Calculated properties

face-centered cubic Co, (001) facet, 3.5 Å film | PBE | magnetization M 1.78 μ_B/atom
Zr2SnPtSe8, ultrathin sheet | LDA | ΔHf -0.71 eV atom⁻¹
CoNiGeSi (P21) | revPBE (remark: doubtful: it includes the strain energy of another functional's geometry) | ΔHf -0.25 eV atom⁻¹
Cd3SeTe2 (Cm) | LDA | cell volume per atom 31.5 Å^3/atom
BiSbSe2Te (R3m) | LDA | second-order elastic constant C33 60.66 GPa | second-order elastic constant C44 39.57 GPa | isotropic Poisson ratio (VRH) 0.247
zinc-blende SiGe | LDA (remark: doubtful: it includes the strain energy of another functional's geometry) | ΔHf 0.05 eV atom⁻¹
LiMgN, (101) film, about 12 Å thick, with K for the outermost Li | HSE06 | calculated smallest direct gap 0.435 eV
MgZnO2 (Cm), neutral Mg vacancy (site 2 of 3), 36-atom cell, from the pure elements | vdW-DF-C09 (remark: doubtful: it includes the strain energy of another functional's geometry) | E_form 8.82 eV
SnPtS3Se (Pm) | LDA | average electron effective mass 0.67 m_0
HfTi2N3 (R32) | MS2 | density of electronic states g(E) within roughly 0.4 eV on either side of the Fermi level 0.529 states/eV per atom | electron spin polarization in an energy window around EF 25.64 % | highest spin magnetic moment among all atomic sites 0.504 Bohr magnetons
marcasite-type CrSb2, Sn-for-Sb substitution, 1 in 16 | MACE-MPA-0 (machine-learned potential) (remark: not the ground state) | energy of substitution 0.37 eV
Al2PAs (R3m) | SCAN | calculated band gap 1.72 eV
CoCu2 (P-3m1), (0001) surface, 19.0 Å film | PET-OMat-S (machine-learned potential) | surface energy per unit area 1.50 J m-2
Li2AgIn (F-43m), neutral Ag vacancy, 32-atom cell | rev-vdW-DF2 | density of electronic states g(E) within roughly 0.4 eV on either side of the Fermi level 0.336 states/eV per atom
AgCu2 (P-3m1), (11-20) facet, 5.4 Å film | r2SCAN | average nearest-neighbor distance 2.483 Å | z_max − z_min of the slab's atomic positions 4.299 Å | shortest interatomic distance 2.402 Å
GeSiO4 (P21/c) | PBE (remark: doubtful: it includes the strain energy of another functional's geometry) | ΔHf -2.07 eV atom⁻¹
GaSe, neutral Se-site vacancy in a sheet, 64-atom cell, Ga-rich | SevenNet-0 (machine-learned potential) | E_form 0.80 eV
AlIn7O12 (P1) | PBEsol | mixing enthalpy with respect to Pbcn In2O3 and Pbcn Al2O3 24.79 meV per atom
PtNi5 (Pmmm), (110) facet, 8.4 Å film | PBE | work function 5.16 eV
InTe (P63/mmc), ultrathin sheet, 2 layers | PBE+D3(BJ) | E_vac − E_VBM 5.06 eV
Cs2HF (R-3m), (11-20) facet, 8.6 Å film | PBE (remark: doubtful: it includes the strain energy of another functional's geometry) | surface energy per unit area 0.18 J m-2
TiGeO4 (Cmmm), (010) facet, 9.8 Å film | PBE | surface energy per unit area 0.95 J m-2
NiB (Cmcm) | PBEsol | ΔHf -0.30 eV atom⁻¹ [measured: formation enthalpy = -46.4 kJ/mol (orthorhombic, 298 K)]
half-Heusler ScNiSb (F-43m), Au substituting for Ni, 1 in 8 | PET-OMat-S (machine-learned potential) | energy of substitution 0.75 eV
NaMo3Se3 (P63/m), (0001) facet, 11.3 Å film | PBE | work function 4.53 eV
TaW2MoS8 (Pmm2) | r2SCAN+D3(BJ) | lattice constant a 3.210 Å | length of lattice vector b 12.26 Å | c-axis length 5.565 Å
BaGaAu4 (P6/mmm) | LDA (remark: doubtful: the cell and its end members may not have kept one structure) | mixing enthalpy with respect to P6/mmm BaGa5 and P6/mmm BaAu5 -41.80 meV per atom
BiTaN2S (P-6m2), neutral N-site vacancy (4-fold site), 30-atom cell, from the pure elements | SevenNet-l3i5 (machine-learned potential) | E_form 0.14 eV
TaHgS2 (R-3m) | PBEsol | density of electronic states g(E) within roughly 0.2 eV on either side of the Fermi level 0.384 states/eV per atom | average Fermi velocity 5.544 10⁵ m/s
K6BiSbS8 (Cm) | PET-OMat-S+D3(BJ) (machine-learned potential) | Γ-point frequency of the computational cell's topmost phonon branch 360.5 cm⁻¹ | mixing enthalpy with respect to Cmc21 K3SbS4 and Cmc21 K3BiS4 0.686 meV per atom
CsTlP2S6 (Imm2), (100) facet, 10.6 Å film | PBE (remark: doubtful: it includes the strain energy of another functional's geometry) | surface energy per unit area 0.09 J m-2
BaSrHfZrO6 (I-4), Sb substituting for Zr, 1 in 4 | PBE (remark: doubtful) | net spin magnetization integrated over the cell 0.109 Bohr magnetons | highest spin magnetic moment among all atomic sites 0.030 Bohr magnetons